formula; space group; system; theory; remark; result
Cu11In9; P2/m, no. 10; Cd_In defect (site 1 of 5), substitution level 1/18; DFT (PBEsol); -; ΔE_sub -0.13 eV
Mo3S4; R-3; V substituting for Mo, 1 in 12; r2SCAN meta-GGA; doubtful: the moment doesn't fit the electron count, so bands are partly filled on this k-mesh; "net magnetic moment of the simulation cell (spin only) 1.228 μ_B; maximum atom-resolved spin moment 1.084 μ_B"
Fe7Co; Fm-3m; -; DFT (PBEsol); doubtful; "electronic density of states near the Fermi level (within about 0.4 eV) 1.523 states/eV per atom; spin polarization near E_F 3.77 %; arithmetic mean of the Voigt and Reuss shear moduli 120.1 GPa; aggregate Young's modulus Y (VRH) 306.5 GPa; elastic tensor component C11 287.5 GPa; elastic tensor component C12 198.5 GPa"
Br2S2Zr; -; V_S^× defect (site 2 of 2) in a sheet, 30 atoms per supercell, pure elements as reference; r2SCAN+D3(BJ)-ATM; doubtful: it includes the strain energy of another functional's geometry; formation energy 0.43 eV
Cs2F6Tc(11-20); P-3m1, no. 164; slab thickness = 6.2 Å; PET-OMAD-S (machine-learned potential); -; surface energy γ 0.26 J m-2
Au2PdZn2; R-3m, no. 166; -; PET-OMat-S (machine-learned potential); -; lowest zone-center optical phonon frequency (negative if imaginary) 86.08 cm⁻¹
LaS6Y3(010); P2_1/m, no. 11; slab thickness = 4.0 Å; HSE06 hybrid DFT; -; conduction band minimum below the vacuum level 3.13 eV
Ca9In4; I4/m, no. 87; -; DFT (PBEsol); -; "elastic tensor component C33 57.43 GPa; elastic tensor component C44 19.35 GPa; Hill-averaged Poisson ratio 0.321; longitudinal wave velocity of the polycrystalline aggregate 3.684 km s⁻¹; transverse sound velocity v_t of the polycrystalline aggregate 1.890 km s⁻¹; Debye temperature (elastic) 199.0 K"
SrGeH6; R-3m; -; HSE06 hybrid DFT; -; "unit-cell edge length a 6.740 Å; lattice constant c 6.310 Å; ρ_calc 3.337 g/cm3; mean nearest-neighbour distance 1.780 Å; mean Ge–neighbor distance (6 nearest neighbors) 1.673 Å"
K6Cd6OCl17; C2; -; DD-r2SCANH; doubtful; computed max. energy gap near E_F 4.465 eV
Mg2N2Zn; C2/m, no. 12; Mg_Zn^× defect, 40-atom supercell; DFT-LDA; -; "computed max. energy gap near E_F 0.599 eV; computed energy gap between occupied and unoccupied states 0.599 eV"
D022 Pt3V; I4/mmm, no. 139; Cu_Pt defect (site 2 of 2), substitution level 1/24; HSE06 hybrid DFT; -; ΔE_sub 0.43 eV